Computed values

Calculations on C8H4As2 (space group P21/c) (at 2 GPa) with rVV10 (remark: without LO-TO splitting) yield a highest Γ-point phonon frequency of 3107 cm^-1.